Computed values

orthorhombic Rb2AgNbS4 (100) (space group Fddd), slab thickness = 4.4 Å by r²SCAN+SOC (remark: doubtful: it includes the strain energy of another functional's geometry) -> γ_surf 1.02 J m-2
Ba2CaWO6 (space group Fm-3m), (110) surface, 11.8 Å film by PBEsol -> E_vac − E_VBM 5.16 eV
monoclinic ordered Ga0.7Al0.3 (110) (space group C2/m), slab thickness = 11.5 Å by PBEsol -> electron work function 4.30 eV
monoclinic Hf2ZrSnS8 (space group Pm), two-dimensional (2D) nanosheet, 1 layer thick by HSE06+D3(BJ) -> theoretical minimum direct energy gap 2.334 eV
X1-lutetium monosilicate, Li incorporated on the Si sublattice (LiSi), 1 out of 4 by r2SCAN -> substitutional energy 9.44 eV
monoclinic BaSrPt2Al3 (space group Cm) by HSE06 -> bulk elastic modulus 68 GPa
tetragonal ordered Mg0.75Zn0.25Au (space group P4/mmm) by r²SCAN+SOC (remark: doubtful: it includes the strain energy of another functional's geometry) -> formation enthalpy -0.52 eV per atom
Ga6Se5S, neutral Ga-site vacancy (VGa) (site 1 of 6) in a sheet, 36-atom cell, chemical potentials of the pure elements by HSE06 (remark: doubtful: it includes the strain energy of another functional's geometry) -> energy of formation 3.40 eV
orthorhombic VMo2TaS8 (space group Pmm2), neutral Mo-site vacancy (v_Mo) (site 1 of 2), 24-atom cell, chemical potentials of the pure elements by PBEsol (remark: doubtful: it includes the strain energy of another functional's geometry) -> energy of formation 5.39 eV
orthorhombic RhSb (001) (space group Pnma), slab thickness = 6.3 Å by HSEsol (remark: doubtful) -> electron work function 4.73 eV
monoclinic Sb2AsS2 (space group C2/m), C incorporated on the As sublattice (CAs), 1 out of 6 by r²SCAN+D3(BJ) -> cell length a 10.77 Å, b-axis length 3.910 Å, length of lattice vector c 12.52 Å, ⟨d⟩ from the doped site to its 3 NNs 2.072 Å, volume change per atom -1.835 %
tetragonal Rh5NiS8 (space group I-4m2), neutral Rh-site vacancy (VRh) (4-fold site), 28-atom cell, chemical potentials of the pure elements by MS-PBEl (remark: doubtful: it includes the strain energy of another functional's geometry) -> energy of formation 0.81 eV